Task: estimate the optB88-vdW result for Pt4S2Se5Te [P3m1, trigonal].
Answer: average DOS within approximately ±0.4 eV of the Fermi level 0.270 states/eV per atom

Task: estimate the SCAN+rVV10 result for Fe7PdB4 [Amm2, orthorhombic] (far configuration).
Answer: average DOS within approximately ±0.4 eV of the Fermi level 0.461 states/eV per atom, spin polarization ratio near the Fermi energy -42.14 %, net spin magnetisation per cell 32.83 Bohr magnetons and maximum site-projected spin moment 2.630 Bohr magnetons